Calculated properties

formula & space group & case & theory & remark & result \\
\hline
Cd3SSeTe & No. 156 & Sb on the Te site (Sb_Te), 1 in 4 & PBEsol & doubtful: the moment doesn't fit the electron count, so bands are partly filled on this k-mesh & net spin magnetization integrated over the cell 0.667 μ_B; largest single-site spin moment (m_max) 0.141 μ_B \\
tetragonal BiBrO & - & neutral Br vacancy (V_Br), 24-atom cell & rev-vdW-DF2 & doubtful: the moment doesn't fit the electron count, so bands are partly filled on this k-mesh & net spin magnetization integrated over the cell 0.629 μ_B; largest single-site spin moment (m_max) 0.044 μ_B \\
Ga3InTe4 & No. 156 & As on the Te site (As_Te) (site 1 of 4), 25% As & HSE06 & doubtful & net spin magnetization integrated over the cell 0.125 μ_B; largest single-site spin moment (m_max) 0.066 μ_B \\
HfSSe & - & neutral Se vacancy (V_Se) in a sheet, 36-atom cell & r2SCAN & doubtful & net spin magnetization integrated over the cell 0.500 μ_B; largest single-site spin moment (m_max) 0.049 μ_B \\
CuAu-ordered AsGa2P & - & neutral As vacancy (V_As), 32-atom cell & PBEsol & doubtful & net spin magnetization integrated over the cell 0.251 μ_B; largest single-site spin moment (m_max) 0.015 μ_B \\
MoO6W & No. 103 & neutral W vacancy (V_W), 32-atom cell & PBE+rVV10L & - & net spin magnetization integrated over the cell 5.998 μ_B; largest single-site spin moment (m_max) 1.264 μ_B \\
Li2NbO6Ta & No. 146 & neutral Li vacancy (V_Li) (site 2 of 2), 40-atom cell & PBE & - & net spin magnetization integrated over the cell 1 μ_B; largest single-site spin moment (m_max) 0.140 μ_B \\
AlGaO6Y2 & No. 146 & Hf on the Y site (Hf_Y) (site 1 of 2), 1 in 8 & PBE+rVV10L & - & net spin magnetization integrated over the cell 0.999 μ_B; largest single-site spin moment (m_max) 0.324 μ_B \\
MoCoSi & F-43m & neutral H interstitial, 24-atom cell & revPBE & - & net spin magnetization integrated over the cell 0.023 μ_B; largest single-site spin moment (m_max) 0.003 μ_B \\
AsB2Sb & No. 115 & neutral As vacancy (V_As), 32-atom cell & r²SCAN+rVV10 & doubtful & net spin magnetization integrated over the cell 1 μ_B \\
MgO2Sn & No. 6 & In on the Mg site (In_Mg) (site 2 of 3), 1 in 6 & r²SCAN+rVV10 & - & net spin magnetization integrated over the cell 1 μ_B; largest single-site spin moment (m_max) 0.079 μ_B \\
ZrO2 & P42/nmc & Ta substituting for Zr, 25% Ta & vdW-DF2 & - & net spin magnetization integrated over the cell 0.949 μ_B; largest single-site spin moment (m_max) 0.601 μ_B \\
Sb2Se3 & - & neutral Se on the Sb site (Se_Sb) in a sheet, 35-atom cell & revPBE+D3(BJ) & doubtful & net spin magnetization integrated over the cell 0.500 μ_B; largest single-site spin moment (m_max) 0.139 μ_B \\
Li8SnO6 & R-3 & Pb substituting for Li (3-fold site), 6.25% Pb & PBEsol & - & net spin magnetization integrated over the cell 1 μ_B; largest single-site spin moment (m_max) 0.117 μ_B \\
O9Pb3Ti2Zr & No. 25 & neutral Zr on the Pb site (Zr_Pb) (site 1 of 2), 30-atom cell & r2SCAN & - & net spin magnetization integrated over the cell 0.001 μ_B; largest single-site spin moment (m_max) 0.420 μ_B \\
WO3 & P4/mmm & neutral O interstitial, under +2% of biaxial strain in the (001) plane, 32-atom cell & PBEsol & doubtful: the moment doesn't fit the electron count, so bands are partly filled on this k-mesh & net spin magnetization integrated over the cell 2.178 μ_B; largest single-site spin moment (m_max) 1.552 μ_B \\